First-principles data

1. (101) surface of α-cristobalite SiO2 with 4.9 Q³ silanols/nm², band of the symmetric N-H stretch of weakly hydrogen-bonded NH2 bonded to N (mixed with the N-H stretch of NH bonded to Mo and N; one mode per cell) at the reacting site after the step O-MoCl4* + N2H4 → O-MoCl3(NHNH2)* + HCl (earlier: MoCl5 binds at O-H and loses Cl as HCl), 1.6 nm² cell: r²SCAN+rVV10 (remark: not checked against measurements; the product may have lower forms) infrared intensity per cell for polarization perpendicular to the surface 24 km/mol